HfCoNiSi2 (I-4m2), -0.5% uniaxial strain along [110] by DFT-PBEsol -> average Poisson strain 0.124 %